compound, system, functional, remark, log10 of the binding constant at 25 °C, standard Gibbs energy of reaction at 25 °C [kJ/mol]
binding of SO4²⁻ to [VO(H2O)5]²⁺ yielding [VO(SO4)(H2O)4] + H2O in aqueous solution, "ligand, in any protonation state: sulfate", ωB97M-V/SMD//B3LYP-D4 with 12 explicit outer waters, this method missed its lab check; the method's mean absolute error on like measurements is 2.5 log units; a structure keeps a stray imaginary mode, 3.3, -18.7